r2SCAN predicts that triclinic VCsSSe2 (P-1, triclinic) has a volume of 30.0 Å³ per atom.